Crystal	Space group	Case	Method	Result
Hf2ZnSbAs2	P-4m2	-	DFT-LDA	magnetization M 0.00 μB/atom
ordered Rb0.5KNa0.5Mg3SnO6	C2/m	(001) facet, against: ZnO	r²SCAN+rVV10	semilocal ionization energy 1.31 eV; electron affinity at the semilocal level -2.75 eV